Computed values

We ran r2SCAN on tetragonal Pd₂AgGa (#123) and found that its minimum over directions of the r2SCAN phonon-limited resistivity ρ at 300 K is 4.16 μΩ-cm, its r2SCAN electrical resistivity anisotropy ratio (max/min) is 1.47, its r2SCAN electron-phonon resistivity at 77 K in the Ziman approximation is 0.96 μΩ-cm, its phonon-limited (1/ρ)(dρ/dT) at T = 300 K is 0.353 % per K, its Drude mean free time of electrons at 300 K from the r2SCAN functional is 20.3 fs and its r2SCAN plasma frequency is 6.75 eV. When cubic thorium hexaboride (#221) is calculated with r2SCAN, the minimum over directions of the r2SCAN phonon-limited resistivity ρ at 300 K is 6.52 μΩ-cm. When Sc2MgZn3 (P-3m1) is calculated with r2SCAN, the minimum over directions of the r2SCAN phonon-limited resistivity ρ at 300 K is 32.47 μΩ-cm, the r2SCAN electrical resistivity anisotropy ratio (max/min) is 1.00, the r2SCAN electron-phonon resistivity at 77 K in the Ziman approximation is 5.18 μΩ-cm, the phonon-limited (1/ρ)(dρ/dT) at T = 300 K from r2SCAN is 0.363 % per K, the Drude mean free time of electrons at 300 K from the r2SCAN functional is 12.0 fs and the r2SCAN plasma frequency is 3.54 eV. We ran r2SCAN on monoclinic Pd₅B₂ (#15) and found that its minimum over directions of the r2SCAN phonon-limited resistivity ρ at 300 K is 17.47 μΩ-cm, its r2SCAN electrical resistivity anisotropy ratio (max/min) is 1.32, its r2SCAN electron-phonon resistivity at 77 K in the Ziman approximation is 3.06 μΩ-cm, its phonon-limited (1/ρ)(dρ/dT) at T = 300 K from r2SCAN is 0.378 % per K, its Drude mean free time of electrons at 300 K from the r2SCAN functional is 14.0 fs and its r2SCAN plasma frequency is 4.26 eV. When orthorhombic Ta₄SiC₂ (#63) is calculated with r2SCAN, the minimum over directions of the r2SCAN phonon-limited resistivity ρ at 300 K is 46.24 μΩ-cm, the r2SCAN electrical resistivity anisotropy ratio (max/min) is 1.33, the r2SCAN electron-phonon resistivity at 77 K in the Ziman approximation is 8.57 μΩ-cm, the phonon-limited (1/ρ)(dρ/dT) at T = 300 K from r2SCAN is 0.388 % per K, the Drude mean free time of electrons at 300 K from the r2SCAN functional is 9.7 fs and the r2SCAN plasma frequency is 3.03 eV. When orthorhombic Hf₃InN (#63) is calculated with r2SCAN, the minimum over directions of the r2SCAN phonon-limited resistivity ρ at 300 K is 16.09 μΩ-cm. When monoclinic HfZrO (#14) is calculated with r2SCAN, the minimum over directions of the r2SCAN phonon-limited resistivity ρ at 300 K is 30.80 μΩ-cm. We ran r2SCAN on rhombohedral TiVC₂ (#166) and found that its minimum over directions of the r2SCAN phonon-limited resistivity ρ at 300 K is 25.00 μΩ-cm, its r2SCAN electrical resistivity anisotropy ratio (max/min) is 1.17, its r2SCAN electron-phonon resistivity at 77 K in the Ziman approximation is 1.88 μΩ-cm, its phonon-limited (1/ρ)(dρ/dT) at T = 300 K is 0.464 % per K, its Drude mean free time of electrons at 300 K from the r2SCAN functional is 7.5 fs and its r2SCAN plasma frequency is 4.84 eV. When Ca2Au7Al3 (P2/m) is calculated with r2SCAN, the minimum over directions of the r2SCAN phonon-limited resistivity ρ at 300 K is 21.41 μΩ-cm, the r2SCAN electrical resistivity anisotropy ratio (max/min) is 2.12, the r2SCAN electron-phonon resistivity at 77 K in the Ziman approximation is 7.02 μΩ-cm, the phonon-limited (1/ρ)(dρ/dT) at T = 300 K from r2SCAN is 0.343 % per K, the Drude mean free time of electrons at 300 K from the r2SCAN functional is 5.0 fs and the r2SCAN plasma frequency is 5.59 eV. We ran r2SCAN on orthorhombic ScPt₂In₂ (#59) and found that its minimum over directions of the r2SCAN phonon-limited resistivity ρ at 300 K is 19.84 μΩ-cm. We ran r2SCAN on tetragonal Tb₂PtAl₄Ge₂ (#139) and found that its minimum over directions of the r2SCAN phonon-limited resistivity ρ at 300 K is 23.00 μΩ-cm. We ran r2SCAN on Li2AgIn (F-43m) and found that its minimum over directions of the r2SCAN phonon-limited resistivity ρ at 300 K is 8.02 μΩ-cm, its r2SCAN electrical resistivity anisotropy ratio (max/min) is 1.00, its r2SCAN electron-phonon resistivity at 77 K in the Ziman approximation is 1.39 μΩ-cm, its phonon-limited (1/ρ)(dρ/dT) at T = 300 K from r2SCAN is 0.366 % per K, its Drude mean free time of electrons at 300 K from the r2SCAN functional is 10.7 fs and its r2SCAN plasma frequency is 7.54 eV. We ran r2SCAN on tetragonal Th₂CuC₂ (#139) and found that its minimum over directions of the r2SCAN phonon-limited resistivity ρ at 300 K is 30.20 μΩ-cm. We ran r2SCAN on monoclinic Ag₈Sn₃ (#12) and found that its minimum over directions of the r2SCAN phonon-limited resistivity ρ at 300 K is 12.40 μΩ-cm. We ran r2SCAN on tetragonal KIrSi (#129) and found that its minimum over directions of the r2SCAN phonon-limited resistivity ρ at 300 K is 23.30 μΩ-cm, its r2SCAN electrical resistivity anisotropy ratio (max/min) is 4.22, its r2SCAN electron-phonon resistivity at 77 K in the Ziman approximation is 5.61 μΩ-cm, its phonon-limited (1/ρ)(dρ/dT) at T = 300 K from r2SCAN is 0.363 % per K, its Drude mean free time of electrons at 300 K from the r2SCAN functional is 35.3 fs and its r2SCAN plasma frequency is 2.11 eV. We ran r2SCAN on cubic Zr₆AgIn (#200) and found that its minimum over directions of the r2SCAN phonon-limited resistivity ρ at 300 K is 49.96 μΩ-cm. We ran r2SCAN on r-TiAl₂ and found that its minimum over directions of the r2SCAN phonon-limited resistivity ρ at 300 K is 14.23 μΩ-cm, its r2SCAN electrical resistivity anisotropy ratio (max/min) is 1.86, its r2SCAN electron-phonon resistivity at 77 K in the Ziman approximation is 1.33 μΩ-cm, its phonon-limited (1/ρ)(dρ/dT) at T = 300 K from r2SCAN is 0.408 % per K, its Drude mean free time of electrons at 300 K from the r2SCAN functional is 25.4 fs and its r2SCAN plasma frequency is 3.39 eV. We ran r2SCAN on Zr8O3N2 (C2/m) and found that its minimum over directions of the r2SCAN phonon-limited resistivity ρ at 300 K is 83.70 μΩ-cm. We ran r2SCAN on orthorhombic Pd₇Se₄ (#18) and found that its minimum over directions of the r2SCAN phonon-limited resistivity ρ at 300 K is 70.64 μΩ-cm. When orthorhombic Sc₂Cd₃In₃ (#47) is calculated with r2SCAN, the minimum over directions of the r2SCAN phonon-limited resistivity ρ at 300 K is 13.30 μΩ-cm. When rock-salt VC (Fm-3m) is calculated with r2SCAN, the minimum over directions of the r2SCAN phonon-limited resistivity ρ at 300 K is 34.71 μΩ-cm. When monoclinic Hf₅TiC₆ (#12) is calculated with r2SCAN, the minimum over directions of the r2SCAN phonon-limited resistivity ρ at 300 K is 14.81 μΩ-cm. When orthorhombic ScHf (#51) is calculated with r2SCAN, the minimum over directions of the r2SCAN phonon-limited resistivity ρ at 300 K is 64.51 μΩ-cm, the r2SCAN electrical resistivity anisotropy ratio (max/min) is 1.21, the r2SCAN electron-phonon resistivity at 77 K in the Ziman approximation is 12.25 μΩ-cm, the phonon-limited (1/ρ)(dρ/dT) at T = 300 K from r2SCAN is 0.357 % per K, the Drude mean free time of electrons at 300 K from the r2SCAN functional is 7.3 fs and the r2SCAN plasma frequency is 3.07 eV. When orthorhombic Rb₂Au₃Pb (#51) is calculated with r2SCAN, the minimum over directions of the r2SCAN phonon-limited resistivity ρ at 300 K is 76.90 μΩ-cm, the r2SCAN electrical resistivity anisotropy ratio (max/min) is 1.60, the r2SCAN electron-phonon resistivity at 77 K in the Ziman approximation is 24.19 μΩ-cm, the phonon-limited (1/ρ)(dρ/dT) at T = 300 K from r2SCAN is 0.337 % per K, the Drude mean free time of electrons at 300 K from the r2SCAN functional is 6.0 fs and the r2SCAN plasma frequency is 2.84 eV.